DFT results

Formula & Symmetry & Method & Fröhlich α (electron or hole, whichever is larger) with r2SCAN phonons \\
\hline
CdAlSbTe & R3m & r2SCAN's bands and phonons, by Fröhlich's formula & 0.4 \\